First-principles data

With ωB97X-D3(BJ), we obtain for gaseous CCl2I2⁻ (doublet, anion of: dichlorodiiodomethane) a carbon–chlorine distance (centre to ligand) of 1.757 Å, a shortest C–I bond length (central atom to ligand) of 2.128 Å, a max. central atom-ligand distance d(C-I) of 2.765 Å, a θ_Cl-C-Cl of 110 deg, a smallest chlorine–carbon–iodine angle of 108 deg and a widest Cl–C–I angle of 111 deg.